Computed values

Q: What does r2SCAN meta-GGA give for LiNbO3-type zinc metagermanate in R3c?
A: The volume is 9.5 Å³ per atom.

Q: What does DFT (PBEsol) give for PdCuSi2 in P4/mmm (remark: without LO-TO splitting)?
A: The top optical phonon is 251 cm⁻¹.